{"compound": "zinc-blende GeSi", "method": "r2SCAN's bands and phonons, by Fröhlich's formula", "Fröhlich coupling α of the more strongly coupled carrier, with r2SCAN's phonons": 0.0}